Calculated properties

Experiment gives BiFeO3 (perovskite) a saturation moment per atom of 0.01 μB (in a saturating field, 5 K, weak ferromagnetism of canted antiferromagnet, epitaxial film, SQUID magnetometry). When BiFeO3 in P213, cubic is calculated with r2SCAN+U, the magnetic moment per atom is 0.00 μB/atom.